Computed values

Formula, Space group, Case, Theory, Remark, Result
orthorhombic vanadium molybdenum carbide (VMoC), "Pca2_1, no. 29", "P_C, 1 in 8", r2SCAN, -, substitution energy 1.46 eV
tetragonal Fe-Co-Ni compound FeCoNi, "P4/mmm, no. 123", -, PBEsol, -, cell volume per atom 10.6 Å³/atom
BiF3, P-3c1, "(0001) surface, 7.2 Å film", HSE06, -, calculated smallest valence-to-conduction band gap at the same k-point 6.247 eV
triclinic Sn6Ge14As, "P1, no. 1", far pair, PBEsol, doubtful, pair binding energy (negative = bound) 0.270 eV
tetragonal Ti-Rh-Co compound Ti2RhCo5, "I4/mmm, no. 139", "neutral Co_Ti, 32-atom cell, from the pure elements", r2SCAN, "doubtful: the cells may be in different spin or electronic states, so their differences needn't come from the stated change", formation energy -2.15 eV
triclinic indium gallium aluminum antimonide (In2GaAl3Sb6), "P1, no. 1", "Pb_Al (site 1 of 2), 1 in 9", r2SCAN+rVV10, doubtful, substitution energy 1.29 eV
orthorhombic Co-Cu-Al compound Co2Cu5Al, "Pmm2, no. 25", -, EAM (force field), -, cell volume per atom 12.2 Å³/atom
tetragonal vanadium tungsten silicide (VW4Si3), "I4/mcm, no. 140", "(100)-oriented surface, 9.6 Å film", r2SCAN+SOC, -, density of states within about 0.2 eV of the Fermi energy 0.639 states/eV per atom
tetragonal Co-Cu-Al compound Co2CuAl3(110) slab, "P4/mmm, no. 123", 4.0 Å film, SOGGA, -, magnetic moment per atom 0.23 μB per atom
hexagonal Hf-Mn-Ga compound Hf2Mn3Ga(10-10) slab, "P6_3/mmc, no. 194", 4.2 Å film, PBEsol, -, work function 3.81 eV
Ti8CN4, P-4m2, -, r2SCAN+SOC, -, density of states within about 0.4 eV of the Fermi energy 0.516 states/eV per atom
monoclinic CoAsO4, "C2/m, no. 12", "free-standing 2D crystal, 4 layers", rVV10, -, calculated electronic band gap 1.16 eV
monoclinic Ga6Se5S, "Cm, no. 8", -, SevenNet-l3i5+D3(BJ) (machine-learned potential), -, cell volume per atom 24.1 Å³/atom
rhombohedral Ba-Zn-Al compound Ba2ZnAl(11-20) slab, "R3m, no. 160", 8.9 Å film, r2SCAN+SOC, -, E_surf 0.52 J/m^2
MgSc2Ir, P4/mmm, -, PET-OMAD-S (machine-learned potential), doubtful: it relaxed to a cell whose proportions differ from the given one's by over 8%, incompressibility 63 GPa
hexagonal Ir-Ni compound Ir3Ni(11-20) slab, "P-6m2, no. 187", 4.0 Å film, HSE06, doubtful: it includes the strain energy of another functional's geometry, E_surf 2.85 J/m^2
tetragonal Ag-In-Sn compound AgInSn2, "P4/mmm, no. 123", "Pb_Ag, 1 in 9", r2SCAN, "doubtful: the k-mesh, or the interpolation on it, may be too coarse", lattice constant a 3.352 Å; unit-cell parameter c 8.835 Å; atomic volume change ΔΩ/Ω0 1.256 %
Al4PAs2Sb, Amm2, "N substituting for As, 1 in 12", HSE06, doubtful: it includes the strain energy of another functional's geometry, substitution energy 0.39 eV
Ti-Pt compound TiPt2, -, "thin (010)-oriented layer, about 8 Å thick, with Ni for the outermost Pt", PBEsol+DMFT, -, calculated electronic band gap 0.00 eV
rhombohedral hafnium tantalum carbide (HfTaC2), "R-3m, no. 166", "Zr_Ta, 1 in 7", LDA, -, density of states within about 0.4 eV of the Fermi energy 0.263 states/eV per atom
hexagonal CsCaAt3, "P6_3/mmc, no. 194", "Rb_Cs, 1 in 6", HSE06, doubtful: a reported test of magnetic order or of stability may not show what is said of it, substitution energy 0.30 eV
monoclinic ScBr2I, "C2/m, no. 12", "Y_Sc, 1 in 8", r2SCAN+D3(BJ), -, calculated widest gap in the density of states around EF 2.813 eV; calculated energy separation between the highest filled and lowest empty states 2.813 eV
hexagonal Zr5Sb3Se, "P6_3/mcm, no. 193", "P_Se, 1 in 4", r2SCAN+rVV10+SOC, -, density of states within about 0.4 eV of the Fermi energy 0.556 states/eV per atom
triclinic La6BiAs3Te2, "P-1, no. 2", -, LDA, -, density of states within about 0.4 eV of the Fermi energy 0.363 states/eV per atom